Calculated properties

Pt$_{2}$La$_{2}$SbAs in C2/m, no. 12; HSE06 hybrid DFT (remark: doubtful: the cell and its end members may not have kept one structure); excess enthalpy over a mechanical mixture of P63/mmc LaPtAs and P63/mmc LaPtSb: 8.284 meV per atom